First-principles data

Within GGA-PBEsol, the (100) surface of monoclinic AlNbO4 in C2/m (17.4 Å film) is found to have an ionization energy of 7.68 eV. Within GGA-PBEsol, a neutral vacant S site (site 2 of 2) in 4H-zinc sulphide (+1.6% biaxial strain in the (0001) plane, 32-atom supercell) is found to have a mean outward shift of the defect site's first shell of neighbours of -0.134 Å and a largest shift of a host atom of 0.627 Å.